Computed values

With PET-MAD (a learned potential), we obtain for S hopping along O-Si⁴⁺-CH2(for O) in amorphous SiO2, model E (around 31: Si-O-Si 120° and 120°) a defect formation energy E_form, taking the atom in crystalline silicon as the reference of 1.33 eV and a migration barrier Em of 1.29 eV.
With DFT-HSE06, we obtain for a single silicon diffusion step across the O–Sn–O unit, with Sn in place of Si(IV), at the SiO2-on-Si(110) boundary (structural model D, around site 18, 130° and 127° Si–O–Si bridges) a defect formation energy E_form, taking the atom in crystalline silicon as the reference of 2.06 eV and a reaction energy of the hop of 0.276 eV.